{"formula": "AlBGaInP4", "sg": "I-4, no. 82", "xc": "HSE", "calculated smallest direct gap [eV]": 1.799}
{"formula": "γ′-gallium selenide", "case": "-3% equibiaxial strain in (0001)", "measured": "unstrained GaSe (phase not stated): band gap = 2.05 eV (298 K)", "xc": "TASK", "calculated band gap [eV]": 2.5}
{"formula": "AgBiOSe", "sg": "P4/nmm, no. 129", "xc": "r²SCAN+D3(BJ)", "lattice constant a [Å]": 3.973, "lattice constant c [Å]": 9.478, "density [g/cm³]": 9.144, "mean distance to the nearest neighbour [Å]": 2.550}
{"formula": "SrGa intermetallic", "sg": "C2/m, no. 12", "xc": "SOGGA11", "volume [Å³ per atom]": 39}